1. amorphous multicomponent oxide with In, Ga and Zn cations in a mole ratio of 2:1:1, In atom (bonded to 6 O; 3.98 Å from the defect) at an O vacancy holding one H (charge -1; as H on metal; the missing O was bonded to 2 Ga and 1 Zn; nearest metals Ga at 1.7 Å, Ga at 1.9 Å, Zn at 2.4 Å, Ga at 2.6 Å and Ga at 3.7 Å): LAK on r²SCAN geometries (remark: such values missed their lab check, which had only other elements; a learned potential made the glass; the structure isn't a minimum in HSE06; metals trap two of the electrons, and in HSE06 such forms are almost never as stable as charge +1) quadrupole coupling C_Q of ¹¹⁵In -125 MHz
2. Al(acac)Cl2 adsorbed on Al-terminated θ-CuAl2(001), acac: acetylacetonate: detailed balance with unit sticking on r²SCAN+rVV10//rev-vdW-DF2 (remark: the same calculation in rev-vdW-DF2 missed its lab check on binding energies; an adsorbate has partly split) log10 of the desorption rate constant in s⁻¹ (200 °C) -2.2, log10 of the desorption rate constant in s⁻¹ (300 °C) 1.6, log10 of the desorption rate constant in s⁻¹ (400 °C) 4.2
3. beta-Ga2O3 (C2/m), Zn migration by the interstitial mechanism, path: the lowest for long-range travel along one line, charge +2: r2SCAN meta-GGA (remark: an unconfirmed saddle; not checked against measurements) migration barrier 0.57 eV
4. amorphous HfO2 between TiN(001) electrodes with 5.2 more O per nm², added Cl atom (bonded to 1 Ti at 2.43 Å and 1 Hf at 2.64 Å with an angle of 119°; 2.3 Å into the amorphous HfO2 from the electrode's outer plane) at interstitial Cl (2.3 Å into the amorphous HfO2 from the electrode's outer plane) in a stack: PBEsol ΔSCF on r²SCAN geometries (remark: atoms' shifts narrowly missed their lab check; one small model of the interface; the stack has a lower, rebuilt form; includes a wider rearrangement of the stack; the oxide's binding energies are probably too high) core-level Cl 2p3/2 binding energy (from the Fermi level, calibrated to one measured line) 198.22 eV
5. the gas-phase dissociative electron attachment e⁻ + BH(NMe2)2 → B(NMe2)2⁻ + H: PBE0-D3(BJ)//ωB97X-D3(BJ) (remark: not checked against measurements) thermochemical threshold energy at 0 K 4.54 eV
6. amorphous Al2O3 film surface with an areal OH density of 7.2/nm², reaction O-[C3H9Si]* + Hf(NMe2)4 → O-Hf(NMe2)3* + [C3H9Si]NMe2 (Hf(NMe2)4 = tetrakis(dimethylamido)hafnium) at a full inhibitor layer of (dimethylamino)trimethylsilane (bound by SiMe3(NMe2) + H* → SiC3H9* + C2H7N; 2.7 per nm²), less one molecule per cell,, supercell area 1.11 nm², p_gas = 10 Pa: transition-state theory on optB88-vdW//r²SCAN+rVV10 (remark: not checked against measurements; one patch of a glass that a learned potential made; the slab has a lower form; with estimated vibrations) log10 of the rate constant of the reaction from the adsorbed state in s⁻¹ (250 °C) -4.0
7. bare anatase TiO2(001), etch step CF4(g) → CF3 (on 1 O and 1 Ti) + F (on 1 Ti) (CF4 breaking its C-F bond), 1.28 nm² cell: r²SCAN+rVV10 (remark: the saddle covers only a later part of the step) F-C distance at the transition state (a bond that the reaction breaks) 1.94 Å, lower bound on the transition state's imaginary frequency 334 cm-1
8. alpha-cristobalite SiO2 (101) surface, single silanol coverage 4.9 /nm², reaction O-AlEt2* → O-Al(CH2CH2)* + C2H6 (hydrogen transfer between ligands; following O-H* + AlEt3 → O-AlEt2* + C2H6; the grafted Al is bonded to one O and one OH of the surface), A = 1.63 nm² per surface cell: HSE06-D3(BJ)//r²SCAN+rVV10 (remark: not checked against measurements; a lower path may exist) activation barrier 3.05 eV, reverse barrier (from the adsorbed products) 1.47 eV